Q: What does PBE give for CdNi3O4 in No. 221 (remark: doubtful: it includes the strain energy of another functional's geometry)?
A: The formation energy is -0.52 eV atom⁻¹.

Q: What does LDA give for ZrGe2SiO8 in Immm?
A: The formation energy is -2.59 eV atom⁻¹.

Task: estimate the SevenNet-l3i5 (machine-learned potential) result for CaCdZn4O6 in Cm.
Answer: formation energy -1.56 eV atom⁻¹

Task: estimate the PET-OMat-S (machine-learned potential) result for ordered Sb2S1.5Te1.5 in No. 8 (remark: doubtful: it includes the strain energy of another functional's geometry).
Answer: formation energy -0.13 eV atom⁻¹

Q: What does PBE give for ZrWN2 in No. 166 (remark: doubtful: it includes the strain energy of another functional's geometry)?
A: The formation energy is -0.78 eV atom⁻¹.

Task: estimate the revTPSS result for LiScSTe in No. 25.
Answer: formation energy -1.38 eV atom⁻¹

Task: estimate the SevenNet-0 (machine-learned potential) result for Ba2BiSbS6 in No. 12.
Answer: formation energy -0.98 eV atom⁻¹

Task: estimate the AM05 result for Ge3Hf3N8 in No. 6 (remark: doubtful: it includes the strain energy of another functional's geometry).
Answer: formation energy -0.72 eV atom⁻¹

Q: What does PBEsol give for ordered Ba0.5Ca0.5TiO3 in No. 225?
A: The formation energy is -3.20 eV atom⁻¹.

Q: What does PBEsol give for ordered Ga0.75Al0.25P0.5As0.5 in No. 8?
A: The formation energy is -0.38 eV atom⁻¹.

Task: estimate the WC result for D019 Ti3In in P63/mmc (remark: doubtful: it includes the strain energy of another functional's geometry).
Answer: formation energy -0.15 eV atom⁻¹

Task: estimate the PBEsol result for rock-salt YN in No. 225.
Answer: formation energy -1.88 eV atom⁻¹
In experiments on it, the formation enthalpy is -71.5 kcal/mol (fcc, 298 K).